Computed values

Se on O's site in alpha-quartz SiO2 [P3221] (charge 0, atom: O with 2 Si at 1.61 to 1.63 Å, 3.3 Å from the defect) was studied in r2SCAN meta-GGA, where its Bader charge of O (ground state) equals -1.61 e and its change in the Bader charge of O (from the perfect crystal) equals 0.01 e.